DFT results

NiPbO3 (space group No. 227), (110) surface
functional: r2SCAN meta-GGA
remark: perhaps lowered by a distortion
specific surface energy: 0.4 J/m2

Co5Mo6Si7 (space group No. 63), (001) surface, without spin polarization
functional: r2SCAN meta-GGA
specific surface energy: 2.0 J/m2

SnZnSb2 (space group No. 122), (112) surface
functional: r2SCAN+rVV10
remark: may be polar
specific surface energy: 0.7 J/m2

NbBiBa2O6 (space group No. 225), (311) surface
functional: r2SCAN meta-GGA
specific surface energy: 0.8 J/m2

Mn3NbHfGe (space group No. 186), (10-12) surface
functional: r2SCAN meta-GGA
specific surface energy: 2.2 J/m2

Ir3B (space group No. 167), (10-11) surface
functional: r2SCAN meta-GGA
specific surface energy: 2.2 J/m2

V11MnN6 (space group No. 8), (011) surface
functional: r2SCAN meta-GGA
specific surface energy: 2.6 J/m2

SnTlPm3Ca3N2 (space group No. 166), (01-15) surface
functional: r2SCAN+rVV10
specific surface energy: 1.4 J/m2

AlGaLa (space group No. 191), (11-24) surface
functional: r2SCAN meta-GGA
specific surface energy: 1.1 J/m2

Ti2ScC2N (space group No. 139), (001) surface
functional: r2SCAN meta-GGA
specific surface energy: 1.4 J/m2

As2PoTe2 (space group R-3m), (0001) surface
functional: r2SCAN+D4
specific surface energy: 0.2 J/m2

WZrC2 (space group No. 166), (10-14) surface
functional: r2SCAN meta-GGA
specific surface energy: 1.4 J/m2

W2N3 (space group Cm), (130) surface
functional: r2SCAN meta-GGA
specific surface energy: 2.6 J/m2

V2O5 (space group No. 44), (010) surface
functional: r2SCAN meta-GGA
specific surface energy: 0.3 J/m2

OsAl2 (space group I4/mmm), (105) surface
functional: r2SCAN meta-GGA
specific surface energy: 2.3 J/m2

CuIr5La8 (space group No. 82), (110) surface
functional: r2SCAN meta-GGA
specific surface energy: 0.9 J/m2